r²SCAN run on amorphous In-Ga-Zn oxide (In:Ga:Zn = 4:1:1), In atom (bonded to 6 O; 3.21 Å from the defect) at interstitial H (charge -1; as a hydroxyl; nearest metals In at 2.6 Å, In at 2.7 Å, In at 2.8 Å, Zn at 3.2 Å and In at 3.2 Å) (remark: such values missed their lab check, which had only other elements; a learned potential made the glass; it may ionize in a larger cell; metals trap two of the electrons, and in HSE06 such forms are almost never as stable as charge +1) finished: ¹¹⁵In C_Q = 145 MHz, η (EFG) = 0.14
r²SCAN run on amorphous form of In2O3, In atom (with a share of the trapped electrons; neighbours O at 2.21, 2.23, 2.26, 2.26 and 2.53 Å; nearest metal In at 3.12 Å; 1.76 Å from the defect) at an O vacancy (charge 0; the missing O was bonded to 4 In; nearest metals In at 1.8 Å, In at 1.9 Å, In at 2.2 Å, In at 2.9 Å and In at 3.5 Å) (remark: such values missed their lab check, which had only other elements; a learned potential made the glass; it may ionize in a larger cell) finished: ¹¹⁵In C_Q = 155 MHz, η (EFG) = 0.53
LAK on r²SCAN geometries run on amorphous In-Ga-Zn oxide (In:Ga:Zn = 2:3:1), In atom (with a share of the trapped electrons; neighbours O at 2.15, 2.20, 2.33 and 2.57 Å; nearest metal In at 2.88 Å; 3.06 Å from the defect) at interstitial H (charge -1; as a hydroxyl; nearest metals Ga at 2.4 Å, Ga at 2.8 Å, Zn at 2.8 Å, In at 2.9 Å and In at 3.1 Å) (remark: such values missed their lab check, which had only other elements; a learned potential made the glass; it may ionize in a larger cell; metals trap two of the electrons, and in HSE06 such forms are almost never as stable as charge +1; includes a lasting rearrangement of the glass) finished: ¹¹⁵In C_Q = 197 MHz, η (EFG) = 0.83
LAK on r²SCAN geometries run on amorphous In-Ga-Zn-O (In:Ga:Zn = 5:1:3), In atom (bonded to 6 O at 2.07 to 2.29 Å), defect-free, quenched sample 5 (remark: such values missed their lab check, which had only other elements; a learned potential made the glass) finished: ¹¹⁵In C_Q = -223 MHz
LAK on r²SCAN geometries run on amorphous In-Zn oxide (In:Zn = 1:2), In atom (bonded to 6 O; 3.75 Å from the defect) at an O vacancy holding one H (charge +1; as H on metal; the missing O was bonded to 1 In and 3 Zn; nearest metals Zn at 1.7 Å, Zn at 2.0 Å, Zn at 2.3 Å, In at 2.8 Å and In at 3.1 Å) (remark: such values missed their lab check, which had only other elements; a learned potential made the glass; includes a lasting rearrangement of the glass) finished: ¹¹⁵In C_Q = -125 MHz
LAK on r²SCAN geometries run on amorphous In-Ga-Zn-O (In:Ga:Zn = 1:1:4), In atom (with a share of the trapped electrons; neighbours O at 2.14, 2.22, 2.23 and 2.26 Å; nearest metal Zn at 2.63 Å; 4.28 Å from the defect) at interstitial H (charge -1; as a hydroxyl; nearest metals Zn at 2.3 Å, Zn at 2.7 Å, Zn at 2.7 Å, Ga at 2.8 Å and In at 2.8 Å) (remark: such values missed their lab check, which had only other elements; a learned potential made the glass; metals trap two of the electrons, and in HSE06 such forms are almost never as stable as charge +1; includes a lasting rearrangement of the glass) finished: ¹¹⁵In C_Q = -273 MHz, η (EFG) = 0.43
HSE06 on r²SCAN geometries run on amorphous In-Ga-Zn oxide (In:Ga:Zn = 1:3:2), In atom (neighbours O at 2.08, 2.09, 2.10, 2.17, 2.38 and 2.39 Å; nearest metal Zn at 2.94 Å; 2.59 Å from the defect) at interstitial H (charge +1; as a hydroxyl; nearest metals Zn at 2.3 Å, In at 2.6 Å, Ga at 2.8 Å, Zn at 2.9 Å and Ga at 2.9 Å) (remark: such values missed their lab check, which had only other elements; a learned potential made the glass; includes a lasting rearrangement of the glass) finished: ¹¹⁵In C_Q = -118 MHz, η (EFG) = 0.54
r²SCAN run on amorphous indium gallium oxide with an atomic In:Ga ratio of 1:2, In atom (bonded to 5 O; 3.58 Å from the defect) at an O vacancy (charge 0; the missing O was bonded to 2 Ga; nearest metals Ga at 1.6 Å, Ga at 1.7 Å, Ga at 2.6 Å, In at 3.3 Å and In at 3.5 Å) (remark: such values missed their lab check, which had only other elements; a learned potential made the glass) finished: ¹¹⁵In C_Q = -196 MHz, η (EFG) = 0.70
r²SCAN run on amorphous indium gallium oxide with an atomic In:Ga ratio of 1:5, In atom (bonded to 6 O; 3.79 Å from the defect) at an O vacancy holding one H (charge -1; as H on metal; the missing O was bonded to 3 Ga; nearest metals Ga at 1.8 Å, Ga at 1.8 Å, Ga at 2.0 Å, Ga at 3.3 Å and Ga at 3.6 Å) (remark: such values missed their lab check, which had only other elements; a learned potential made the glass; metals trap two of the electrons, and in HSE06 such forms are almost never as stable as charge +1) finished: ¹¹⁵In C_Q = 181 MHz, η (EFG) = 0.77
r²SCAN run on amorphous In-Ga-Zn-O (In:Ga:Zn = 2:1:1), In atom (bonded to 6 O; 3.39 Å from the defect) at interstitial H (charge +1; as a hydroxyl; nearest metals Ga at 2.3 Å, In at 2.6 Å, In at 2.8 Å, Ga at 3.1 Å and In at 3.2 Å) (remark: such values missed their lab check, which had only other elements; a learned potential made the glass; includes a lasting rearrangement of the glass) finished: ¹¹⁵In C_Q = -248 MHz, η (EFG) = 0.84
r²SCAN with semicore states run on amorphous In-Ga-Zn-O (In:Ga:Zn = 3:1:1), In atom (bonded to 6 O at 2.08 to 2.32 Å) (the highest in coupling of 3 such), defect-free, quenched sample 5 (remark: such values missed their lab check, which had only other elements; a learned potential made the glass) finished: ¹¹⁵In C_Q = 170 MHz
LAK on r²SCAN geometries run on amorphous In-Ga-Zn-O (In:Ga:Zn = 1:3:6), In atom (with a share of the trapped electrons; neighbours O at 2.13, 2.17, 2.27 and 2.36 Å; nearest metal Zn at 2.61 Å; 5.11 Å from the defect) at an O vacancy holding one H (charge -1; as H on metal; the missing O was bonded to 1 Ga and 2 Zn; nearest metals Ga at 1.8 Å, Zn at 1.9 Å, Zn at 2.5 Å, Ga at 2.9 Å and Zn at 3.4 Å) (remark: such values missed their lab check, which had only other elements; a learned potential made the glass; it may ionize in a larger cell; metals trap two of the electrons, and in HSE06 such forms are almost never as stable as charge +1) finished: ¹¹⁵In C_Q = -358 MHz, η (EFG) = 0.71
r²SCAN run on amorphous In-Ga-Zn-O (In:Ga:Zn = 3:2:1), In atom (neighbours O at 2.03, 2.07, 2.20 and 2.21 Å; H at 1.86 Å; nearest metal Ga at 3.10 Å; 1.86 Å from the defect) at interstitial H (charge -1; as H on metal; nearest metals In at 1.9 Å, In at 2.2 Å, In at 2.7 Å, In at 2.8 Å and Ga at 2.9 Å) (remark: such values missed their lab check, which had only other elements; a learned potential made the glass; usually not the lowest form at this charge; the sign means little, as η is near 1) finished: ¹¹⁵In C_Q = 236 MHz, η (EFG) = 0.97
LAK on r²SCAN geometries run on amorphous In-Ga-Zn-O (In:Ga:Zn = 3:1:2), In atom (bonded to 5 O and 1 H; to 6 O without the defect; 2.25 Å from the defect) at an O vacancy holding two H (charge 0; as two H on metals; the missing O was bonded to 4 In; nearest metals In at 2.1 Å, In at 2.2 Å, In at 2.5 Å, In at 2.5 Å and Ga at 3.6 Å) (remark: such values missed their lab check, which had only other elements; a learned potential made the glass; the sign means little, as η is near 1) finished: ¹¹⁵In C_Q = -157 MHz
r²SCAN with semicore states run on amorphous indium gallium oxide with an atomic In:Ga ratio of 3:1, In atom (bonded to 5 O at 2.10 to 2.24 Å), defect-free, quenched sample 7 (remark: such values missed their lab check, which had only other elements; a learned potential made the glass; the sign means little, as η is near 1) finished: ¹¹⁵In C_Q = -265 MHz
LAK on r²SCAN geometries run on amorphous indium gallium oxide with an atomic In:Ga ratio of 2:1, In atom (bonded to 7 O; to 6 O without the defect; 2.78 Å from the defect) at interstitial H (charge -1; as a hydroxyl; nearest metals In at 2.6 Å, In at 2.8 Å, In at 2.8 Å, In at 2.8 Å and Ga at 2.8 Å) (remark: such values missed their lab check, which had only other elements; a learned potential made the glass; metals trap two of the electrons, and in HSE06 such forms are almost never as stable as charge +1; includes a lasting rearrangement of the glass) finished: ¹¹⁵In C_Q = 257 MHz
r²SCAN with semicore states run on amorphous In-Ga-Zn oxide (In:Ga:Zn = 10:1:1), In atom (bonded to 6 O at 2.10 to 2.33 Å), defect-free, quenched sample 6 (remark: such values missed their lab check, which had only other elements; a learned potential made the glass) finished: ¹¹⁵In C_Q = -251 MHz
HSE06 on r²SCAN geometries run on amorphous In-Ga-Zn-O (In:Ga:Zn = 2:1:3), In atom (bonded to 6 O; to 5 O without the defect; 3.06 Å from the defect) at interstitial H (charge -1; as a hydroxyl; nearest metals Zn at 2.5 Å, In at 2.7 Å, Zn at 2.7 Å, Zn at 2.8 Å and In at 3.1 Å) (remark: such values missed their lab check, which had only other elements; a learned potential made the glass; metals trap two of the electrons, and in HSE06 such forms are almost never as stable as charge +1; includes a lasting rearrangement of the glass) finished: ¹¹⁵In C_Q = 305 MHz
HSE06 on r²SCAN geometries run on amorphous indium zinc oxide with an atomic In:Zn ratio of 5:1, In atom (neighbours O at 2.03, 2.03, 2.16, 2.21 and 2.30 Å; nearest metal In at 3.11 Å; 2.54 Å from the defect) at interstitial H (charge +1; as a hydroxyl; nearest metals In at 2.5 Å, In at 2.6 Å, In at 2.7 Å, In at 2.8 Å and Zn at 2.9 Å) (remark: such values missed their lab check, which had only other elements; a learned potential made the glass) finished: ¹¹⁵In C_Q = -347 MHz, η (EFG) = 0.48
HSE06 on r²SCAN geometries run on amorphous indium zinc oxide with an atomic In:Zn ratio of 1:1, In atom (with a share of the trapped electrons; neighbours O at 2.11, 2.11 and 2.18 Å; nearest metal Zn at 2.90 Å; 1.37 Å from the defect) at an O vacancy (charge 0; the missing O was bonded to 2 In and 2 Zn; nearest metals In at 1.4 Å, Zn at 1.7 Å, In at 2.6 Å, Zn at 2.7 Å and Zn at 3.0 Å) (remark: such values missed their lab check, which had only other elements; a learned potential made the glass; it may ionize in a larger cell) finished: ¹¹⁵In C_Q = 409 MHz, η (EFG) = 0.22
HSE06 on r²SCAN geometries run on amorphous indium zinc oxide with an atomic In:Zn ratio of 2:1, In atom (bonded to 5 O; 3.78 Å from the defect) at an O vacancy (charge +2; the missing O was bonded to 1 In and 3 Zn; nearest metals Zn at 1.8 Å, Zn at 2.0 Å, In at 2.7 Å, Zn at 2.7 Å and In at 3.3 Å) (remark: such values missed their lab check, which had only other elements; a learned potential made the glass) finished: ¹¹⁵In C_Q = -323 MHz
LAK on r²SCAN geometries run on amorphous indium gallium oxide with an atomic In:Ga ratio of 1:1, In atom (bonded to 5 O at 2.08 to 2.26 Å) (the higher in coupling of 2 such), defect-free, quenched sample 8 (remark: such values missed their lab check, which had only other elements; a learned potential made the glass) finished: ¹¹⁵In C_Q = 238 MHz
LAK on r²SCAN geometries run on a-InGaZnO4 (cooling rate 270 K/ps), In atom (neighbours O at 2.03, 2.07, 2.15, 2.22 and 2.27 Å; nearest metal Ga at 3.01 Å; 2.2 Å from the defect) at an O vacancy (charge +2; the missing O was bonded to 1 In, 1 Ga and 1 Zn; nearest metals Zn at 1.9 Å, In at 2.2 Å, Zn at 2.5 Å, Ga at 3.1 Å and Zn at 3.4 Å) (remark: such values missed their lab check, which had only other elements; a learned potential made the glass; includes a lasting rearrangement of the glass; the sign means little, as η is near 1) finished: ¹¹⁵In C_Q = -269 MHz, η (EFG) = 0.99
HSE06 on r²SCAN geometries run on amorphous In-Ga-Zn-O (In:Ga:Zn = 1:4:1), In atom (bonded to 5 O; 3.70 Å from the defect) at an O vacancy holding one H (charge -1; as H on metal; the missing O was bonded to 1 In and 2 Ga; nearest metals In at 1.7 Å, Ga at 1.9 Å, Ga at 1.9 Å, Ga at 3.2 Å and Ga at 3.6 Å) (remark: such values missed their lab check, which had only other elements; a learned potential made the glass; metals trap two of the electrons, and in HSE06 such forms are almost never as stable as charge +1) finished: ¹¹⁵In C_Q = -265 MHz